Simulation summary

compound, symmetry, case, functional, remark, result
"P42/nmc tetragonal HfO2, Na on 6.25% of cation sites, compensating O vacancies on 4.69% of O sites", -, "unstressed, disorder represented by a single Hf30Na2O61 quasirandom cell", HSE06, "the same calculation in r2SCAN+rVV10 missed its lab check; the tetragonal cell is distorted, and is tetragonal only on average", "tr(ε^S)/3 (static, relative) 26.6; smallest principal static relative permittivity, strain-clamped 23.0; intermediate principal clamped static permittivity ε^S 24.2; largest eigenvalue of the static dielectric tensor at fixed strain 32.6"
amorphous gallium zinc oxide with an atomic Ga:Zn ratio of 1:2, -, "O atom (bonded to 4 Zn; 3.09 Å from the defect) at an O vacancy holding one H (charge -1; as H on metal; the missing O was bonded to 1 Ga and 2 Zn; nearest metals Zn at 1.4 Å, Ga at 1.6 Å, Zn at 2.3 Å, Zn at 3.2 Å and Zn at 3.3 Å)", HSE06 on r²SCAN geometries, "such values missed their lab check; a learned potential made the glass; metals trap two of the electrons, and in HSE06 such forms are almost never as stable as charge +1", ¹⁷O quadrupole coupling C_Q (eQV_zz/h) 3.04 MHz
HfZrO4, "Pc, monoclinic", "F_O-Al_Hf associate, polar orthorhombic phase, Hf and Zr in alternate (001) planes, charge +1, spin 1/2, on the O site with 2 Hf and 1 Zr at a mean 2.11 Å, about C1 symmetry, nucleus: Zr with 7 O at 2.02 to 2.43 Å, 2.43 Å from the atom with the most spin", PBEsol on HSE06 geometries, "a lower, rearranged state exists; the isotropic part is numerically unsure by about 3 MHz; the isotropic part lacks core polarization", isotropic hyperfine parameter a for zirconium-91 6.74 MHz
α-cristobalite SiO2(101) with 4.9 single Si-OH groups per nm², -, "etch step (*CH2)2(*O)SiF + HF(g) + NH3(g) → (*CH2)(*O)SiF2 + *CH3 + NH3(g) (HF breaking the Si-C back bond, with NH3 as the proton's relay; CH2 in place of two of the site's O neighbours), surface area of 1.63 nm² per cell", r²SCAN+rVV10, -, ZPE correction to the reaction energy (separated reactants → separated products) 0.12 eV